## Ti2VCN2 (No. 12), -0.5% biaxial strain in the (100) plane
DFT-PBEsol results
density of states within about 0.4 eV of the Fermi energy: 0.431 states/eV per atom
energy relative to the unstrained structure: 0.874 meV per atom
average in-plane normal stress (+ tensile, − compressive): -3.021 GPa

## monoclinic Cu6Sn5
WC results
density of states within about 0.4 eV of the Fermi energy: 0.326 states/eV per atom

## NbNi9Al2 (No. 123), +1.5% uniaxial strain along [100]
DFT-PBEsol results
remark: doubtful
density of states within about 0.4 eV of the Fermi energy: 0.504 states/eV per atom

## AuSbAsCl (No. 156), at 2 GPa
PBE+D3(BJ) results
density of states within about 0.4 eV of the Fermi energy: 0.425 states/eV per atom

## AlB2As3 (P3m1), +1.6% biaxial strain in the (0001) plane
rVV10 results
density of states within about 0.4 eV of the Fermi energy: 0.235 states/eV per atom
energy relative to the unstrained structure: 7.571 meV per atom
average in-plane normal stress (+ tensile, − compressive): 4.015 GPa

## HfZr2CN2 (No. 5), C2 order with 50% unlike pairs
DFT (LDA) results
density of states within about 0.4 eV of the Fermi energy: 0.270 states/eV per atom

## MoB2 (P63/mmc)
PW91 results
density of states within about 0.4 eV of the Fermi energy: 0.298 states/eV per atom

## WCo (No. 221)
DFT (LDA) results
density of states within about 0.4 eV of the Fermi energy: 1.589 states/eV per atom
largest atomic spin magnetic moment: 0.685 Bohr magnetons